According to r2SCAN+rVV10, AlMe2(OiPr) adsorbed on hydroxylated bixbyite Y2O3(111), with 3.1 bridging OH per nm² (not dissociated, surface concentration 0.52E14 cm-2) has a shortest O-Y bond length between adsorbate and surface of 2.40 Å, a shortest Al-O bond length between adsorbate and surface of 1.78 Å, a largest Al-O bond length change upon adsorption of 0.134 Å and a largest Al-C bond length change upon adsorption of 0.048 Å.